| formula | space group | case | functional | result |
|---|---|---|---|---|
| the gas-phase protolysis Pt(CH3)2(cod) + (CH3)2NNH2 → Pt(CH3N(CH3)NH)(CH3)(cod) + CH4 | - | cod: 1,5-cyclooctadiene | ωB97X-D3(BJ) | Pt-N distance (new bond in the first product) 1.97 Å; Pt-N Mayer bond order (new bond in the first product) 0.82; Hirshfeld charge on the Pt in the first product 0.41 e; H-C distance (new bond in the second product) 1.10 Å; H-C Mayer bond order (new bond in the second product) 1.00 |
| orthorhombic NiSi | Pnma | Pt-N complex (substitutional Pt and off-center substitutional N on two Ni sites), MnP structure, 96-atom host supercell | DFT (r2SCAN) | Pt-N distance (in the most stable configuration found) 3.44 Å |